| crystal | case | method | remark | segregation energy at the most stable site, relative to a substitutional site in bulk Al3Sc (negative = favorable segregation) [eV] |
|---|---|---|---|---|
| substitutional S on the Sc site at the Σ5 (210)[001] symmetric tilt grain boundary in L1₂-ordered Al3Sc | one impurity atom per 1.12 nm² | RPBE | not checked against measurements; the solute relaxes over 1 Å off that site | -1.16 |